Calculated properties

Formula & Case & Functional & Remark & Result \\
\hline
gaseous BCl3(OMe2) & name: trichloro(dimethyl ether)boron & G0W0@ωB97X-D3(BJ)//ωB97X-D3(BJ) & not checked against measurements & binding energy of occupied level 14, counted from the highest, with levels of like energy grouped 23.4 eV; binding energy of occupied level 15, counted from the highest, with levels of like energy grouped 24.5 eV; binding energy of occupied level 16, counted from the highest, with levels of like energy grouped 24.7 eV; binding energy of occupied level 17, counted from the highest, with levels of like energy grouped 24.9 eV; binding energy of occupied level 18, counted from the highest, with levels of like energy grouped 25.7 eV; binding energy of occupied level 19, counted from the highest, with levels of like energy grouped 34.5 eV \\
gaseous TePh2 & name: diphenyltellurium & G0W0@ωB97X-D3(BJ)//ωB97X-D3(BJ) & not checked against measurements & binding energy of occupied level 14, counted from the highest, with levels of like energy grouped 15.4 eV; binding energy of occupied level 15, counted from the highest, with levels of like energy grouped 16.8 eV; binding energy of occupied level 16, counted from the highest, with levels of like energy grouped 17.2 eV; binding energy of occupied level 17, counted from the highest, with levels of like energy grouped 18.4 eV; binding energy of occupied level 18, counted from the highest, with levels of like energy grouped 19.6 eV; binding energy of occupied level 19, counted from the highest, with levels of like energy grouped 20.2 eV \\
gaseous Mg(NEtMe)(OH) & name: (ethylmethylamido)(hydroxo)magnesium & G0W0@ωB97X-D3(BJ)//ωB97X-D3(BJ) & not checked against measurements & binding energy of occupied level 14, counted from the highest, with levels of like energy grouped 24.1 eV; binding energy of occupied level 15, counted from the highest, with levels of like energy grouped 26.8 eV; binding energy of occupied level 16, counted from the highest, with levels of like energy grouped 29.1 eV \\